First-principles data

Crystal	Case	Functional	Remark	Magnitude of the ⁷¹Ga quadrupole coupling constant C_Q, averaged over 7 sites where the metal is Ga [MHz]	Magnitude of the weakest ⁷¹Ga NMR quadrupolar coupling C_Q among 7 such Ga sites [MHz]	Absolute ⁷¹Ga C_Q (highest of 7 sites where that metal is Ga) [MHz]	SD (1σ) of absolute ⁷¹Ga C_Q values (7 Ga sites) [MHz]
a-InGaZnO4 cooled at a rate of 270 × 10¹² K/s	metal with a share of the trapped electrons at an O vacancy holding one H (charge -1; with two electrons trapped on metals)	HSE06 on r²SCAN geometries	such values missed their lab check; a learned potential made the glass; most sites may ionize in a larger cell; some sites include a lasting rearrangement of the glass; most sites are probably less stable than at charge +1	18.3	6.6	25.0	5.8
amorphous InGaZnO_x (In/Ga/Zn molar ratio 10/1/1)	metal with a share of the trapped electrons at an O vacancy holding one H (charge -1; with two electrons trapped on metals)	HSE06 on r²SCAN geometries	such values missed their lab check; a learned potential made the glass; most sites may ionize in a larger cell; some sites aren't minima in HSE06; some sites include a lasting rearrangement of the glass; most sites are probably less stable than at charge +1	21.3	13.1	53.3	14.2